Simulation summary

## Ni4 Y2 Zn5 (Fmmm)
r2SCAN results
absorption of a small sphere in water (400 to 700 nm): 17 μm²/μm³
absorption of a small sphere in water (700 to 1350 nm): 5.3 μm²/μm³

## Ag1 F6 Ni1 Pd1 (P42nm)
r²SCAN+U results
electrons per atom (filled shells, F 2p): 5.7
band centre from the Fermi level (filled shells, F 2p): -4.28 eV

## Ag1 Se2 (Pa-3)
r2SCAN results
nearest neighbours (Se–Se): 2.31 Å
nearest neighbours (Ag–Se): 2.76 Å

## Ca2 P1 Rh1 (R3m)
r²SCAN+rVV10 results
energy of formation: -0.87 eV/atom